Ti3Ag2La2O10 [I4/mmm] | r²SCAN, of the electrons alone, at long wavelengths | birefringence δ 0.010 | index of refraction (n) 2.362